compound  system  functional  remark  ΔE$_{rxn}$ for passivation against N$_2$ and H$_2$ molecules at a mid-gap E$_F$ of In$_{0.5}$Ga$_{0.5}$As (negative exothermic) [eV]  passivation reaction energy (negative if exothermic) from NH3, releasing H2 (Fermi level at mid-gap of In0.5Ga0.5As) [eV]
O vacancy with added NH near the interface of Al2O3 on As-terminated In0.5Ga0.5As(001)  a-Al$_2$O$_3$ region, 1.0 Å from interface 1 (top face of As-terminated In$_{0.5}$Ga$_{0.5}$As(001) facing Al$_2$O$_3$)  HISS  one site in one model; includes a wider rearrangement of the stack; not checked against measurements  -2.33  -1.10